Simulation summary

According to MACE-MPA-0 (machine-learned potential), O8 Sc1 Si2 Ta1 [#82] (remark: without LO-TO splitting) has a highest Γ-point phonon frequency of 843 cm^-1.